First-principles data

We ran r²SCAN+U on SrV2O5 (Pmmn) and found that its frequency of the lowest-lying optical mode is 82 1/cm.
We ran the bands' velocities (r²SCAN, with PBEsol's spin-orbit correction) on HfNbInC (P-3m1) and found that its bare plasma frequency from the r2SCAN functional, after any correction for spin-orbit effects is 2.53 eV.
We ran DFT-r2SCAN on Mg2ZnO3 (Immm) and found that its mass per unit volume is 4.75 g/cm^3, its E<sub>hull</sub> (compound itself excluded from the hull) is 30 meV/atom and its cohesive energy of the solid is 4.73 eV/atom.
We ran r²SCAN+U on tavorite V(PO<sub>4</sub>)F and found that its calculated E<sub>g</sub> is 1.26 eV.
When NaAlSi<sub>2</sub>N<sub>4</sub>(102) (I-4) is calculated with DFT-r2SCAN, the specific surface energy is 1.82 J m⁻².
We ran r²SCAN, without spin-orbit coupling, averaged at 300 K, over all directions on Ba<sub>3</sub>Ir(CN)<sub>3</sub> (P6<sub>3</sub>/m) and found that its direction-averaged hole mass is 1.70 m0.
We ran DFT-r2SCAN on Nb2GaC MAX phase (P63/mmc) and found that its mass per unit volume is 7.69 g/cm^3, its E<sub>hull</sub> (compound itself excluded from the hull) is -17 meV/atom and its electronic density of states at the Fermi level N(E<sub>F</sub>) is 0.43 per eV per atom. When Nb2GaC (P63/mmc) is measured, the density is 7.73 g/cm³.
We ran perturbation theory (r²SCAN) on Mg3SeS2 (Cc) and found that its high-frequency dielectric constant ε<sub>∞</sub> used in the AMSET calculation is 3.9.